formula	space group	case	theory	calculated smallest direct gap [eV]
ZrSiO4	I41/amd	-1% biaxial strain in the (110) plane	HLE17	5.066